Compound & Space group & System & Theory & Result & measured \\
\hline
B3 ZnO & - & - & PBEsol & a 4.559 Å; calculated density 5.706 g/cc; average nearest-neighbour interatomic distance 1.974 Å & a = 4.47 Å (zinc-blende); ZnO (wurtzite, P63mc): density 5.675 g/cm³ (298 K, X-ray) \\
beta-SiC & - & ε_biax = -1.2% in the (001) plane & PBEsol+D3(BJ) & theoretical minimum direct energy gap 4.462 eV & unstrained SiC (3C, F-43m): smallest direct gap 5.8 eV (X5v-X1c critical point transition, assigned with band calculation, reflectivity) \\
rock-salt PbSe & Fm-3m & +4.5% uniaxial strain along [001], other dimensions held & HSE06@PBE & theoretical minimum direct energy gap 0.651 eV & unstrained PbSe (rocksalt, Fm-3m): smallest direct gap 0.29 eV (300 K) \\
Pt5InP & P4/mmm & - & r2SCAN & volume 15.8 Å³ per atom & - \\